Calculated properties

crystal & space group & theory & compression modulus [GPa] \\
\hline
tetragonal Ba2MgS2Cl2 & I4/mmm & PBEsol & 42 \\
tetragonal YScSb2O8 & I-4m2 & MACE-MPA-0 (machine-learned potential) & 128 \\
trigonal KInO2 & P-3m1 & PBEsol & 93 \\
monoclinic La2Pb2S3OCl2 & Pm & SevenNet-0+D3(BJ) (machine-learned potential) & 20 \\
monoclinic SnSi6C & Pm & SOGGA & 98 \\
Zr4NiGa & I422 & PBEsol & 122 \\
tetragonal ScIrSi3 & I4mm & PET-OMat-S (machine-learned potential) & 128 \\
TlCdInBr6 & P312 & MACE-MPA-0 (machine-learned potential) & 14 \\
trigonal ordered Ga2.5Al0.5As2N & P3m1 & PET-OMAD-S (machine-learned potential) & 83 \\
tetragonal ZrZnBi & I4/mmm & PET-OMat-S (machine-learned potential) & 61 \\
monoclinic ordered CaAuAs0.5P0.5 & C2/m & r²SCAN & 73 \\
rhombohedral Ir2NiAu2 & R-3m & PBEsol & 248 \\